Task: estimate the MACE-MPA-0 (machine-learned potential) result for ZrGaAl2 (Fmmm).
Answer: highest Gamma-point phonon wavenumber of the calculated cell 292.4 cm^-1

Q: What does r2SCAN give for SrAs2SeS3 (P1)?
A: The highest Gamma-point phonon wavenumber of the calculated cell is 413.9 cm^-1 and the mixing energy relative to SrAs2S4 and SrAs2Se4 in the P1 structure is -1.797 meV per atom.